Computed values

Calculations on Ca2TaMoO6 (C2/m) with r2SCAN+U shifted to the HSE06 gap yield an index of refraction at 589 nm along a principal axis tilted 25° from a of 2.32, a refractive index for 589 nm light polarised at an angle of 27° to the b-axis of 2.35 and a principal refractive index at 589 nm (axis inclined 29° to c) of 2.37.

As measured, ZnGeN2 (Pna21) has a refractive index of 2.34 (film, at 632.8 nm, in the basal plane, TM guided mode, assumed to be n_y) and a refractive index of 2.46 (film, at 632.8 nm, along c, ellipsometry). With r2SCAN shifted to the HSE06 gap, we obtain for orthorhombic ZnGeN2 (Pna21) a refractive index at 589 nm for light polarized along a of 2.30, an index of refraction along b at a wavelength of 589 nm of 2.30 and a c-axis refractive index at 589 nm of 2.32.

With r2SCAN+U+rVV10 shifted to the HSE06 gap, we obtain for KCaMnCl5 (C2/c) a refractive index nearly perpendicular to (100) at a wavelength of 589 nm of 1.64, an index of refraction along b at a wavelength of 589 nm of 1.65 and a principal refractive index at 589 nm (axis inclined 6° to c) of 1.66.

Calculations on Cs3Ag2Br2Cl3 (I4/mmm) with r2SCAN+rVV10 shifted to the HSE06 gap yield an ordinary refractive index at 589 nm of 1.77 and a c-axis refractive index at 589 nm of 1.74.

With r2SCAN shifted to the HSE06 gap, we obtain for BaAuF6 (P-1) a refractive index for 589 nm light polarised at an angle of 40° to the b-axis of 1.77, a refractive index nearly perpendicular to (100) at a wavelength of 589 nm of 1.81 and a principal refractive index at 589 nm (axis inclined 46° to c) of 2.11.

Calculations on Ba8CoTi3Si8O32 (P4) with r2SCAN+U shifted to the HSE06 gap yield an ordinary refractive index at 589 nm of 1.79 and a c-axis refractive index at 589 nm of 1.85.

With r2SCAN+U shifted to the HSE06 gap, we obtain for Ca2Mn(AsO4)2·2H2O (P-1) a principal refractive index at 589 nm (axis inclined 14° to c) of 1.73, an index of refraction at 589 nm along a principal axis tilted 30° from a of 1.74 and a refractive index for 589 nm light polarised at an angle of 32° to the b-axis of 1.74.

Calculations on C9H18ClNO2 (P21) with r2SCAN+rVV10 shifted to the HSE06 gap yield a c-axis refractive index at 589 nm of 1.58, an index of refraction along b at a wavelength of 589 nm of 1.62 and an index of refraction for 589 nm light polarized perpendicular to the bc-plane of 1.64.

With r2SCAN shifted to the HSE06 gap, we obtain for LaTaPt2Sn2 (Pmn21) a refractive index at 589 nm for light polarized along a of 5.42, an index of refraction along b at a wavelength of 589 nm of 5.81 and a c-axis refractive index at 589 nm of 5.27.

With r2SCAN+rVV10 shifted to the HSE06 gap, we obtain for Cs3KAg2H6 (P-3m1) an ordinary refractive index at 589 nm of 1.88 and a c-axis refractive index at 589 nm of 1.85.

Calculations on C4H3N5 (P21/c) with r2SCAN+rVV10 shifted to the HSE06 gap yield a refractive index nearly perpendicular to (100) at a wavelength of 589 nm of 1.61, an index of refraction along b at a wavelength of 589 nm of 1.91 and a principal refractive index at 589 nm (axis inclined 8° to c) of 2.13.

Calculations on C15H14Cl2 (P-1) with r2SCAN+rVV10 shifted to the HSE06 gap yield a refractive index for 589 nm light polarised at an angle of 20° to the b-axis of 1.63, an index of refraction at 589 nm along a principal axis tilted 47° from a of 1.78 and a principal refractive index at 589 nm (axis inclined 32° to c) of 2.06.

With r2SCAN shifted to the HSE06 gap, we obtain for PbTeF6 (P21/c) a principal refractive index at 589 nm (axis inclined 32° to c) of 1.71, an index of refraction along b at a wavelength of 589 nm of 1.76 and an index of refraction at 589 nm along a principal axis tilted 44° from a of 1.78.

With r2SCAN shifted to the HSE06 gap, we obtain for YGe2TaO8 (I-4m2) an ordinary refractive index at 589 nm of 1.95 and a c-axis refractive index at 589 nm of 2.06.

With r2SCAN shifted to the HSE06 gap, we obtain for Ca2Cu(AsO4)2·2H2O (P21/c) an index of refraction at 589 nm along a principal axis tilted 32° from a of 1.67, an index of refraction along b at a wavelength of 589 nm of 1.69 and a principal refractive index at 589 nm (axis inclined 52° to c) of 1.71.

Calculations on YMg2PaS6 (R3) with r2SCAN shifted to the HSE06 gap yield an ordinary refractive index at 589 nm of 2.52 and a c-axis refractive index at 589 nm of 2.53.